Calculated properties

crystal	space group	method	remark	result
HgZn2Be7Te10	C2	HSE06	-	theoretical direct band gap 2.35 eV
TbGaF4	Cm	HSE06	4f levels left out	theoretical direct band gap 3.83 eV
Cu6WO12	R-3	HSE06	-	theoretical direct band gap 1.08 eV
Sr2YN2	Pmmn	r2SCAN	the magnetic order is undecided	magnetic moment per atom 0.06 Bohr magnetons per atom
(103)-oriented Pd3SeS2 surface	P42/mmc	r²SCAN+rVV10	-	specific surface energy 0.83 J/m^2
HfTiO2	Imm2	r²SCAN+U	-	cell volume per atom 10.9 Å³ per atom
RuBeSi	Fdd2	r2SCAN	-	K_0 231 GPa
KYMg4Se4S2	P-3m1	r2SCAN	-	magnetic moment per atom 0.00 Bohr magnetons per atom
MnPdO4	P2/c	r²SCAN+U	-	G 117 GPa; Young's modulus E 299 GPa
CaPtO2	C2/m	r2SCAN	-	ΔH_f -1.83 eV per atom
(10-10)-oriented Mg2InSbTe2 surface	P3m1	r²SCAN+rVV10	-	specific surface energy 0.63 J/m^2
Zr2BeSi2As2	P-4m2	PBEsol	-	ΔH_f -0.76 eV per atom